Crystal & Space group & System & Functional & SOC-included HSE06 gap of the input bands [eV] \\
\hline
AuZnCuSiTe$_4$ & I$\bar{4}$, #82 & temperature: 600, bands: hse06, carriers: electrons, doping: 19 & r2SCAN's bands fitted to HSE06's (with spin-orbit coupling) & 1.20 \\
ordered Cd$_{0.5}$Zn$_{0.5}$Sb$_2$ & P2$_1$2$_1$2$_1$, #19 & temperature: 600, bands: hse06, carriers: electrons, doping: 19 & r2SCAN's bands fitted to HSE06's (with spin-orbit coupling) & 1.10 \\